According to r²SCAN, V_{N} (q = 0) (site 7 of 8) in monoclinic Hf6ZrNbN8 (space group Cm) (supercell size: 48 atoms) (remark: doubtful: the cells may differ in a second way, such as a distortion that only some of them made, so their differences needn't come from the stated change) has a largest shift of a host atom of 0.135 Å. According to r2SCAN+D3(BJ), Sn_{i} (q = 0) in trigonal Hf2Sn3S4Se6 (space group P3m1) (supercell size: 45 atoms) has a largest shift of a host atom of 0.439 Å. At the r²SCAN level, a neutral Mo vacancy (next to 4 Al, 9 Mo and 1 Ti) in TiMo5Al2 (space group R-3m) (32-atom cell) shows a largest shift of a host atom of 1.618 Å. At the r²SCAN level, a neutral Ga vacancy (next to 1 N) in Ga2Al2NP3 (space group P1) (32-atom cell) shows a largest shift of a host atom of 0.742 Å. According to r²SCAN, Hf_{i} (q = 0) in trigonal HfPt2O6 (space group P-31m) (supercell size: 27 atoms) has a largest shift of a host atom of 1.198 Å. At the r²SCAN level, N_{i} (q = 0) in orthorhombic Mg2Rh (space group Cmcm) (supercell size: 36 atoms) shows a largest shift of a host atom of 0.333 Å. At the r²SCAN level, H_{i} (q = 0) in monoclinic LaIrCu (space group C2/m) (supercell size: 36 atoms) shows a largest shift of a host atom of 0.227 Å. According to r²SCAN, Ge_{i} (q = 0) in rhombohedral La8GeSe4S3 (space group R-3m) (supercell size: 32 atoms) has a largest shift of a host atom of 2.384 Å. At the r²SCAN level, B_{i} (q = 0) in orthorhombic HfV2P (space group Cmcm) (supercell size: 24 atoms) shows a largest shift of a host atom of 0.297 Å. According to r²SCAN, V_{Ge} (q = 0) (site 1 of 3) in trigonal ordered Sn0.5Ge1.5C (space group P3m1) (supercell size: 24 atoms) has a largest shift of a host atom of 0.417 Å. According to r²SCAN, a neutral O interstitial in Y3Ir2Ga9 (space group C2/m) (28-atom cell) has a largest shift of a host atom of 0.301 Å. At the r²SCAN level, Cu_{i} (q = 0) in trigonal TlMnVCl6 (space group P312) (supercell size: 27 atoms) shows a largest shift of a host atom of 0.472 Å.